Simulation summary

Mn substituting for Ti at the (101) twin boundary in C54 TiSi2, 1.24 solute atoms per nm², with a the shortest axis and c the longest; r2SCAN + Landauer transport (remark: this method missed its lab check on pure metals' clean boundaries; what a magnetic solute adds depends strongly on the functional; the functionals differ on the solute's moment; may not be converged); specific resistance of one spin channel alone (spin up): 4.01 fΩ m²; specific resistance of one spin channel alone (spin down): 2.34 fΩ m²